Computed values

Compound, System, Functional, Remark, O 1s XPS binding energy shift vs. the mean over O atoms in the defect-free film [eV]
a-InGaZnO4 at a low density of 5.53 g/cm³, "O atom (neighbours Ga at 1.90 Å (which has 4 O), Zn at 1.95 Å (5 O), In at 2.07 Å (4 O); 2.65 Å from the defect) at an O vacancy holding one H (charge +1; as H on metal; the missing O was bonded to 4 In; nearest metals In at 2.2 Å, In at 2.3 Å, In at 2.5 Å, In at 2.5 Å and Ga at 3.5 Å)", HSE06 ΔSCF on r2SCAN geometries, "not checked against measurements; a learned potential made the glass; without the cell's charged background, about 0.2 eV higher per unit of positive charge", 0.46